First-principles data

Y-O hydrolysis step in acidic wet etching of Y2O3 (modeled by the YCl2(H2O)-OY(OH)2(H2O) cluster) with aqueous H3O⁺, reactants plus 3 explicit H2O, etchant conc. 1 M, hydrolysis route by ωB97M-V/SMD//B3LYP-D4 (remark: this method missed its lab check; includes the metal's uptake of water; the metal may hold too few waters; forms with a further bridge, which can be much lower, were left out) => ΔE_elec of the reactant complex vs. separated reactants -221.6 kJ/mol, E_el(TS) − ΣE_el(isolated reactants) for Y–O cleavage -169.5 kJ/mol, ΔE_elec of the product complex vs. separated reactants -187.0 kJ/mol
PtCd in P4/mmm by r2SCAN meta-GGA (remark: not checked against measurements) => a-axis Drude plasma energy squared 45.3 eV², cc component of the squared intraband plasma frequency, (ħω_p,cc)² 67.6 eV²
NiSi in Pnma, randomly placed interstitial N atoms, 3.1 per 100 lattice sites, atoms at rest, averaged over directions by r2SCAN + Kubo-Greenwood on PBEsol geometries (remark: not checked against measurements; over 15% unsure, as the sampled cells differ; a cell changed shape, which a film might not allow) => ρ_res 62.3 micro-ohm cm, residual electrical resistivity normalized by defect concentration 20 μΩ cm per % of sites
gas-phase dissociative electron attachment e⁻ + TaMe3 → TaMe2⁻ + CH3 by r2SCAN-D4//ωB97X-D3(BJ) (remark: not checked against measurements; a ground state's spin is unsure) => thermochemical onset at 0 K 2.70 eV
amorphous In-Ga-Zn oxide (In:Ga:Zn = 5:1:6), O atom (bonded to 1 In and 3 Zn at 1.96 to 2.34 Å), defect-free, quenched sample 3 by HSE06 on r2SCAN geometries (remark: such values missed their lab check; a learned potential made the glass) => oxygen-17 quadrupolar coupling C_Q -1.99 MHz
the gas-phase dissociative ionization e⁻ + AuF3 → AuF2 + F⁺ + 2 e⁻ by CCSD(T)//ωB97X-D3(BJ) (remark: not checked against measurements) => thermochemical onset at 0 K 19.22 eV
gas-phase ion-pair formation e⁻ + ZnMe2(PMe3) → ZnMe(PMe3)⁺ + CH3⁻ + e⁻ by PBE0-D3(BJ)//ωB97X-D3(BJ) (remark: not checked against measurements) => thermochemical onset at 0 K 7.46 eV
BaIr2B2 in I4/mmm, r2SCAN-relaxed structure by r2SCAN + spin-orbit coupling + Boltzmann transport with a constant mean free path (remark: not checked against measurements) => transverse ordinary magnetoresistance Δρ/ρ_0 (three-axis mean, B × mean free path = 100 T·nm) 1.0 %, transverse ordinary magnetoresistance Δρ/ρ_0 (three-axis mean, B × mean free path = 1000 T·nm) 43 %, orbital LMR at B × MFP = 100 T nm (mean of three axes) 0.30 %, orbital LMR at B × MFP = 1000 T nm (mean of three axes) 9.2 %